Simulation summary

Q: What does PBE give for the neutral Ca_Cu defect in CaCuF4 (No. 140) (24-atom cell)?
A: The total magnetic moment per cell is 3 μ_B and the max. atomic spin moment m_s is 0.717 μ_B.

Q: What does HSE06@PBE give for a (11-20)-oriented YAlO3 surface (No. 167) (8.0 Å film)?
A: The calculated E_gap is 5.49 eV.

Task: estimate the PBE result for a (100)-oriented rutile VO2 surface (4.6 Å film).
Answer: near-Fermi-level density of states (DOS, window half-width ≈ 0.2 eV) 0.410 states/eV per atom, spin polarisation near the Fermi level 99.51 % and max. atomic spin moment m_s 1.039 μ_B

Q: What does LDA give for the (100) surface of Co3Al8 (C2/m) (4.0 Å film)?
A: The E_surf is 1.72 J/m².